Calculated properties

compound; method; shift of the vacuum level caused by the 2D overlayer [eV]
1L-α-In2Se3 (octahedral In down) on a Zn(10-10) electrode; r2SCAN+rVV10; -0.523
monolayer arsenene on Zn(10-10); r2SCAN+rVV10; -0.041